First-principles data

formula  system  method  remark  transition-state energy referenced to the reactants at infinite separation [eV]  reaction barrier from the adsorbed state [eV]
amorphous HfO2 with 6.7 OH per nm²  reaction Hf(NMe2)4 → HfC8H24N4(H)* (in which the surface's O-H bond parts, with what it took from the surface in brackets; Hf(NMe2)4 = tetrakis(dimethylamido)hafnium) at a full inhibitor layer of isopropanol (bound by iPrOH + OH* → C3H7O* + H2O; 5.0 per nm²), 1.19 nm² cell  optB88-vdW//r²SCAN+rVV10  not checked against measurements; one patch of a glass that a learned potential made  1.16  2.16